Task: estimate the r²SCAN result for orthorhombic BaScHfAsSe3 in Pnma.
Answer: shear modulus μ 37 GPa and Young's modulus 93 GPa

Task: estimate the r²SCAN result for hexagonal Zr5Pb2B8 in P-6m2.
Answer: shear modulus μ 97 GPa and Young's modulus 227 GPa

Task: estimate the r²SCAN result for triclinic KTl7U2O10 in P1.
Answer: shear modulus μ 17 GPa and Young's modulus 44 GPa

Experiment gives TiO2 (P42/mnm) a shear modulus of 111.5 GPa (polycrystal, 298 K, density 4250 kg/m3, read from graph). Experiment gives TiO2 (phase not stated) a Young's modulus of 280 GPa (typical, dense ceramic).
Task: estimate the r²SCAN result for monoclinic titanium dioxide in C2/m.
Answer: shear modulus μ 64 GPa and Young's modulus 174 GPa

Task: estimate the r²SCAN result for AlBO3 in C2/c.
Answer: shear modulus μ 191 GPa and Young's modulus 461 GPa

Task: estimate the r²SCAN result for orthorhombic CsTi3O6 in Immm.
Answer: shear modulus μ 31 GPa and Young's modulus 82 GPa

Q: What does r²SCAN give for orthorhombic Pt5Ga3 in Cmmm?
A: The shear modulus μ is 51 GPa and the Young's modulus is 142 GPa.

Task: estimate the LDA result for cubic LiYAu4 in F-43m.
Answer: shear modulus μ 42 GPa and Young's modulus 114 GPa

Task: estimate the r2SCAN+U result for triclinic KCa3CeV3O13 in P-1.
Answer: shear modulus μ 37 GPa and Young's modulus 97 GPa

Task: estimate the r²SCAN result for monoclinic Al39HfN40 in Cm.
Answer: shear modulus μ 127 GPa and Young's modulus 316 GPa

Task: estimate the r²SCAN result for tetragonal TiTaAl2 in I4/mmm.
Answer: shear modulus μ 82 GPa and Young's modulus 207 GPa

Q: What does r²SCAN give for tetragonal CsHf2Sb2N in P4/mmm?
A: The shear modulus μ is 34 GPa and the Young's modulus is 81 GPa.

Task: estimate the PBEsol result for rhombohedral NaPt2Al4 in R-3m.
Answer: shear modulus μ 36 GPa and Young's modulus 85 GPa

Task: estimate the r2SCAN+U result for triclinic Ti7V8SiO28 in P1.
Answer: shear modulus μ 52 GPa and Young's modulus 139 GPa

Task: estimate the r²SCAN result for tetragonal Ni5Zn3B2 in P4/mbm.
Answer: shear modulus μ 37 GPa and Young's modulus 103 GPa

Q: What does r2SCAN+U give for Ni4Al2Ti9O25 in P21/m?
A: The shear modulus μ is 79 GPa and the Young's modulus is 208 GPa.

Task: estimate the r²SCAN result for stannite Cu2ZnSiTe4 in I-42m.
Answer: shear modulus μ 28 GPa and Young's modulus 72 GPa

Task: estimate the r2SCAN+rVV10 result for Zn3Ga2GeSe4S4 in P-4.
Answer: shear modulus μ 30 GPa and Young's modulus 75 GPa

Q: What does r²SCAN give for rhombohedral ThPt12 in R-3m?
A: The shear modulus μ is 83 GPa and the Young's modulus is 223 GPa.

Q: What does r2SCAN+rVV10 give for monoclinic TlSc3S5 in P21/m?
A: The shear modulus μ is 28 GPa and the Young's modulus is 69 GPa.

Task: estimate the r²SCAN result for orthorhombic Ti12Si17As7 in Amm2.
Answer: shear modulus μ 106 GPa

Task: estimate the r²SCAN result for orthorhombic SmCoGe2 in Cmcm.
Answer: shear modulus μ 52 GPa and Young's modulus 136 GPa

Q: What does PBEsol give for trigonal Ti9VB2Sb6 in P312?
A: The shear modulus μ is 91 GPa and the Young's modulus is 223 GPa.

Q: What does r²SCAN give for BaNbReO7 in P21?
A: The shear modulus μ is 19 GPa and the Young's modulus is 51 GPa.

Task: estimate the r2SCAN+U result for monoclinic NiTi7O16 in P21/m.
Answer: shear modulus μ 66 GPa and Young's modulus 178 GPa

Task: estimate the r²SCAN result for GaAl12 in P-1.
Answer: shear modulus μ 36 GPa and Young's modulus 96 GPa

Q: What does r2SCAN+U give for gillespite (BaFeSi4O10)?
A: The shear modulus μ is 29 GPa and the Young's modulus is 77 GPa.

Task: estimate the r2SCAN+U result for Ba2NiNbO6 in P63mc.
Answer: shear modulus μ 79 GPa and Young's modulus 200 GPa

Q: What does r²SCAN give for hexagonal tantalum hemicarbide in P63/mmc?
A: The shear modulus μ is 141 GPa and the Young's modulus is 357 GPa.

Task: estimate the r2SCAN+rVV10 result for monoclinic La5RhTe4 in C2/m.
Answer: shear modulus μ 27 GPa and Young's modulus 70 GPa

Task: estimate the r²SCAN result for cubic calcium hexafluorosilicate in Pn-3.
Answer: shear modulus μ 19 GPa and Young's modulus 41 GPa

As measured, Zr0.5Nb0.5C (alloy, Fm-3m) has a Young's modulus of 451 GPa (before irradiation).
Q: What does r²SCAN give for ZrNbC2 in P63/mmc?
A: The shear modulus μ is 118 GPa and the Young's modulus is 309 GPa.